Computed values

1. orthorhombic strontium copper sulfide SrCu2S2 [Pnma]: DFT-HSE06 calculated band gap 1.98 eV